First-principles data

We ran DFT (LDA) on Pt_Cu× (site 1 of 2) in Pt-Cu-Zn compound PtCu₆Zn in P4/mmm, No. 123 (32-atom cell, chemical potentials of the pure elements) (remark: doubtful: it includes the strain energy of another functional's geometry) and found that its formation energy is -0.5 eV. When v_Ta× in Ta-V-Ru compound TaV₂Ru in F4̄3m, No. 216 (32-atom cell, chemical potentials of the pure elements) is calculated with hybrid DFT (HSE06) (remark: doubtful: it includes the strain energy of another functional's geometry), the formation energy is 3.7 eV. When a neutral vanadium-on-tungsten antisite (next to 5 V and 9 W) in V-W compound V₃W₅ in P4/mmm, No. 123 (32-site supercell, μ_V at the V-rich limit) is calculated with optPBE-vdW (remark: doubtful: it includes the strain energy of another functional's geometry), the formation energy is -0.1 eV. When P_Pd× in barium palladium phosphide (Ba₈Pd₃P) in R3̄m, No. 166 (24-atom cell, chemical potentials of the pure elements) is calculated with hybrid DFT (HSE06) (remark: doubtful: it includes the strain energy of another functional's geometry), the formation energy is -1.3 eV. We ran hybrid DFT (HSE06) on W_Mo× (next to 6 Mo and 2 W) in W-Mo compound WMo₈ in I4/mmm, No. 139 (27-site supercell, μ_W at the W-rich limit) (remark: doubtful: it includes the strain energy of another functional's geometry) and found that its formation energy is 0.0 eV. When a neutral Au-on-V antisite in VAu in P4/nmm (32-atom cell, V-rich) is calculated with r2SCAN+rVV10, the formation energy is 0.3 eV. When a neutral Bi vacancy in Sc4GaC2Bi in P-6m2 (32-atom cell, from the pure elements) is calculated with DFT (r2SCAN), the formation energy is 1.1 eV. We ran hybrid DFT (HSE06) on V_Ti× (site 2 of 2) in titanium tungsten nitride (TiWN₂) in P3m1, No. 156 (32-atom cell, chemical potentials of the pure elements) (remark: doubtful: it includes the strain energy of another functional's geometry) and found that its formation energy is 2.7 eV. When V_Cu× in Y-Cu-Ga compound YCu₂Ga₂ in I4/mmm, No. 139 (25-atom cell, chemical potentials of the pure elements) is calculated with hybrid DFT (HSE06) (remark: doubtful: it includes the strain energy of another functional's geometry), the formation energy is 0.6 eV. When Zn_Si× in nickel zinc silicide (Ni₉ZnSi₂) in P4/mmm, No. 123 (48-atom cell, chemical potentials of the pure elements) is calculated with PET-OMat-S (machine-learned potential), the formation energy is 1.4 eV. We ran DFT (r2SCAN) on P_In× in ordered In₀.₈Ga₀.₂P in I4̄, No. 82 (30-atom cell, chemical potentials of the pure elements) and found that its formation energy is 2.8 eV. We ran DFT (r2SCAN) on Teᵢ× in TeSe₅ in C2, No. 5 (36-site supercell, μ_Te at the Te-rich limit) (remark: doubtful: it includes the strain energy of another functional's geometry) and found that its formation energy is 2.8 eV. We ran mBEEF on V_Na× in K-Na-Bi compound K₂NaBi in P6₃/mmc, No. 194 (32-atom cell, chemical potentials of the pure elements) (remark: doubtful: it includes the strain energy of another functional's geometry) and found that its formation energy is 1.2 eV. When v_V× (site 1 of 2) in vanadium rhodium silicide (V₅RhSi₂) in P4̄m2, No. 115 (32-atom cell, chemical potentials of the pure elements) is calculated with hybrid DFT (HSE06) (remark: doubtful: it includes the strain energy of another functional's geometry), the formation energy is 2.7 eV. When V_Pt× (site 5 of 5) in Ru-Pt-Pd compound RuPt₁₄Pd in P4/mmm, No. 123 (32-atom cell, chemical potentials of the pure elements) is calculated with DFT (r2SCAN), the formation energy is 0.9 eV. We ran TM on V_Se× in CuTa₄Te₄Se₄ in F4̄3m, No. 216 (52-atom cell, chemical potentials of the pure elements) (remark: doubtful: it includes the strain energy of another functional's geometry) and found that its formation energy is 4.0 eV.